Simulation summary

compound & system & theory & remark & E$_B$(O 1s) − ⟨E$_B$(O 1s, defect-free film)⟩ [eV] \\
\hline
InGaZnO$_4$ with an amorphous structure & O atom (neighbours Ga at 1.89 Å (which has 5 O), In at 2.07 Å (6 O), In at 2.28 Å (6 O), In at 2.52 Å (6 O)), defect-free quenched configuration #1 & LAK ΔSCF on r2SCAN geometries & not checked against measurements; a learned potential made the glass & -0.43 \\